Simulation summary

oxygen on Hf(0001) was studied in HSE06 (our DFT code, free layers: 2, k points: 12, layers: 4), where its O adsorption energy at 1/4 ML equals -6.23 eV and its change in work function at 1/4 ML equals -0.41 eV.
Within HSE06 (VASP), O_ads on Rh/Ir(111) capped with one monolayer of Mo (strain = +0.8%) is found to have a O adsorption energy at 1/4 ML of -4.38 eV and a change in work function at 1/4 ML of -0.39 eV.
oxygen on +0.7%-strained Re_ML/W(110) was studied in PET-MAD (a learned potential), where its O adsorption energy at 1/4 ML equals -4.16 eV, its O adsorption energy from 1/4 to 1/2 ML equals -4.12 eV, its O adsorption energy from 1/2 to 1 ML equals -3.58 eV and its upright O vibration at 1/4 ML equals 474 cm⁻¹.
O/Al(111) at -3% strain was studied in HSE06 (VASP, free layers: 2, k points: 12, layers: 4), where its O adsorption energy at 1/4 ML equals -4.35 eV, its O adsorption energy from 1/4 to 1/2 ML equals -4.40 eV, its O adsorption energy from 1/2 to 1 ML equals -4.79 eV and its change in work function at 1/4 ML equals 0.01 eV.
Within PET-MAD (a learned potential), oxygen on +3.6%-strained Pd_ML/Ni(111) is found to have a O adsorption energy at 1/4 ML of -1.36 eV, a O adsorption energy from 1/4 to 1/2 ML of -1.02 eV, a O adsorption energy from 1/2 to 1 ML of 1.22 eV and a upright O vibration at 1/4 ML of 502 cm⁻¹.
Within PET-MAD (a learned potential), chemisorbed oxygen on Ag/Pt(111) capped with one monolayer of Pt (+1% strain) is found to have a O adsorption energy at 1/4 ML of -2.17 eV, a O adsorption energy from 1/4 to 1/2 ML of -1.28 eV, a O adsorption energy from 1/2 to 1 ML of 0.0599 eV and a upright O vibration at 1/4 ML of 431 cm⁻¹.
oxygen on -2%-strained Ni_ML/Cu(111) was studied in PET-MAD (a learned potential), where its O adsorption energy at 1/4 ML equals -3.77 eV, its O adsorption energy from 1/4 to 1/2 ML equals -2.70 eV, its O adsorption energy from 1/2 to 1 ML equals -0.966 eV and its upright O vibration at 1/4 ML equals 539 cm⁻¹.
Within PET-MAD (a learned potential), O/Os(0001) at +1% strain is found to have a O adsorption energy at 1/4 ML of -3.58 eV, a O adsorption energy from 1/4 to 1/2 ML of -3.17 eV, a O adsorption energy from 1/2 to 1 ML of -2.55 eV and a upright O vibration at 1/4 ML of 511 cm⁻¹.
O/Cu(111) at +10% strain was studied in HSE06 (VASP), where its O adsorption energy at 1/4 ML equals -1.36 eV, its O adsorption energy from 1/4 to 1/2 ML equals -0.537 eV, its O adsorption energy from 1/2 to 1 ML equals 0.974 eV and its change in work function at 1/4 ML equals 0.62 eV.
Within PET-MAD (a learned potential), chemisorbed oxygen on Pt/Al(111) capped with one monolayer of Al (+5% strain) is found to have a O adsorption energy at 1/4 ML of -5.49 eV, a O adsorption energy from 1/4 to 1/2 ML of -5.89 eV, a O adsorption energy from 1/2 to 1 ML of -7.01 eV and a upright O vibration at 1/4 ML of 347 cm⁻¹.
Within BEEF-vdW (VASP, free layers: 2, k points: 12, layers: 4, spin orbit: False), O on 2 ML Re/Ta(110) under -4.9% strain is found to have a O adsorption energy at 1/4 ML of -3.88 eV, a O adsorption energy from 1/4 to 1/2 ML of -3.26 eV, a O adsorption energy from 1/2 to 1 ML of -2.68 eV, a change in work function at 1/4 ML of -0.03 eV and a upright O vibration at 1/4 ML of 514 cm⁻¹.
chemisorbed oxygen on Mg/Al(111) capped with one monolayer of Al (+10.5% strain) was studied in PET-MAD (a learned potential), where its O adsorption energy at 1/4 ML equals -5.28 eV, its O adsorption energy from 1/4 to 1/2 ML equals -5.66 eV, its O adsorption energy from 1/2 to 1 ML equals -6.40 eV and its upright O vibration at 1/4 ML equals 325 cm⁻¹.
Within PET-MAD (a learned potential), O on 2 ML Pb/Y(0001) under +2.5% strain is found to have a O adsorption energy at 1/4 ML of -2.54 eV, a O adsorption energy from 1/4 to 1/2 ML of -2.79 eV, a O adsorption energy from 1/2 to 1 ML of -2.28 eV and a upright O vibration at 1/4 ML of 246 cm⁻¹.
oxygen on a monolayer of Pt on Ir on Pt(111) at -1.5% strain was studied in the mean of r2SCAN and BEEF-vdW, where its O adsorption energy at 1/4 ML equals -0.855 eV, its O adsorption energy from 1/4 to 1/2 ML equals -0.352 eV and its energy of swapping the top two layers under oxygen equals -0.23 eV/atom.
oxygen adsorbed on a single atomic layer of aluminum on vanadium (110) was studied in HSE06 (our DFT code), where its O adsorption energy at 1/4 ML equals -4.23 eV, its O adsorption energy from 1/4 to 1/2 ML equals -4.14 eV, its O adsorption energy from 1/2 to 1 ML equals -4.58 eV and its change in work function at 1/4 ML equals 0.27 eV.
oxygen on Ru(0001) was studied in PET-MAD (a learned potential), where its O adsorption energy at 1/4 ML equals -3.64 eV, its O adsorption energy from 1/4 to 1/2 ML equals -3.40 eV, its O adsorption energy from 1/2 to 1 ML equals -2.39 eV and its upright O vibration at 1/4 ML equals 509 cm⁻¹.
Within PET-MAD (a learned potential), O/Pd(111) at -3% strain is found to have a O adsorption energy at 1/4 ML of -2.05 eV, a O adsorption energy from 1/4 to 1/2 ML of -1.26 eV, a O adsorption energy from 1/2 to 1 ML of 0.266 eV and a upright O vibration at 1/4 ML of 489 cm⁻¹.
Within BEEF-vdW (Quantum ESPRESSO), O* on the Mo(110)-supported Nb monolayer is found to have a O adsorption energy at 1/4 ML of -4.70 eV, a O adsorption energy from 1/4 to 1/2 ML of -4.22 eV, a O adsorption energy from 1/2 to 1 ML of -3.54 eV, a change in work function at 1/4 ML of 0.11 eV and a upright O vibration at 1/4 ML of 497 cm⁻¹.
oxygen on a monolayer of Fe on Ag(111) at -4.8% strain was studied in the mean of r2SCAN and BEEF-vdW, where its O adsorption energy at 1/4 ML equals -3.89 eV, its O adsorption energy from 1/4 to 1/2 ML equals -3.23 eV, its O adsorption energy from 1/2 to 1 ML equals -1.82 eV, its change in work function at 1/4 ML equals 0.48 eV, its upright O vibration at 1/4 ML equals 383 cm⁻¹ and its energy of swapping the top two layers under oxygen equals 1.4 eV/atom.
O/Ir(111) at +4% strain was studied in PET-MAD (a learned potential), where its O adsorption energy at 1/4 ML equals -3.12 eV, its O adsorption energy from 1/4 to 1/2 ML equals -2.42 eV, its O adsorption energy from 1/2 to 1 ML equals -1.61 eV and its upright O vibration at 1/4 ML equals 393 cm⁻¹.
Within PET-MAD (a learned potential), O_ads on Cu/Ag(111) capped with one monolayer of Ru (strain = -3.5%) is found to have a O adsorption energy at 1/4 ML of -4.53 eV, a O adsorption energy from 1/4 to 1/2 ML of -4.00 eV, a O adsorption energy from 1/2 to 1 ML of -3.13 eV and a upright O vibration at 1/4 ML of 479 cm⁻¹.
Within HSE06 (our DFT code), O/W(110) at +5% strain is found to have a O adsorption energy at 1/4 ML of -4.20 eV and a change in work function at 1/4 ML of -0.05 eV.
atomic oxygen on the V monolayer supported on Ru(0001) at a strain of -4.5% was studied in PET-MAD (a learned potential), where its O adsorption energy at 1/4 ML equals -6.05 eV, its O adsorption energy from 1/4 to 1/2 ML equals -5.68 eV, its O adsorption energy from 1/2 to 1 ML equals -4.72 eV and its upright O vibration at 1/4 ML equals 559 cm⁻¹.
Within the mean of r2SCAN and BEEF-vdW, chemisorbed oxygen on Re/Tc(0001) capped with one monolayer of Tc (+1% strain) is found to have a O adsorption energy at 1/4 ML of -3.65 eV, a O adsorption energy from 1/4 to 1/2 ML of -3.42 eV, a O adsorption energy from 1/2 to 1 ML of -2.86 eV, a change in work function at 1/4 ML of 0.32 eV, a upright O vibration at 1/4 ML of 502 cm⁻¹ and an energy of swapping the top two layers under oxygen of 0.21 eV/atom.